Calculated properties

- V2Ni2GeSi [P4mm]: r²SCAN+rVV10 formation energy -0.43 eV per atom
- Sn5SiP6 [Cm]: rVV10 formation energy 0.03 eV per atom
- Sc2GaSi2 [P4/mbm, tetragonal]: PET-OMat-S (machine-learned potential) formation energy -0.65 eV per atom
- Ta2GaC [R-3m, rhombohedral]: DFT-PBEsol formation energy -0.49 eV per atom